First-principles data

## non-crystalline Al2O3 with 7.2 surface OH groups per square nanometer, reaction O-H* + MoO2Cl2 → O-MoO2Cl* + HCl at a full inhibitor layer of butylamine (bound by BuNH2 + OH* → C4H10N* + H2O; 3.6 per nm²), cell footprint 1.11 nm², gas pressure set to 10 Pa
transition-state theory on rev-vdW-DF2//r²SCAN+rVV10 results
remark: not checked against measurements; an unconfirmed saddle; one patch of a glass that a learned potential made; the separated products may be too high; the slab has a lower form; with estimated vibrations
log10 of the net rate per site in s⁻¹ at 250 °C, ignoring competing reactions: 0.7
log10 of the net rate per site in s⁻¹ at 400 °C, ignoring competing reactions: 0.4
log10 of the net rate per site in s⁻¹ at 550 °C, ignoring competing reactions: 0.2